DFT results

According to r2SCAN+rVV10, a rutile cell of 12 TiO₂ formula units with 1 Ti replaced with Mg and 1 O atom removed (most stable configuration found, stress-free, Pm symmetry) (remark: not checked against measurements) has an effective CN of Mg atoms of 5, a maximum displacement d_max of Mg from its ideal site of 0.12 angstrom and a maximum displacement d_max of O from its ideal site of 0.17 angstrom. At the r2SCAN+rVV10 level, TiO₂ in the rutile structure with Mg on 1 of the Ti sites and H on 2 of the interstitial sites in 8 formula units (lowest in energy of the arrangements tried, relaxed to σ_ij = 0, Cm space group) (remark: not checked against measurements) shows an effective CN of Mg atoms of 6, a maximum displacement d_max of Mg from its ideal site of 0.01 angstrom, a maximum displacement d_max of O from its ideal site of 0.26 angstrom, a mean H–X distance (X = bonded atom) of 0.980 angstrom, a shortest nearest-neighbour bond length at H sites of 0.980 angstrom and an effective CN of H atoms of 1.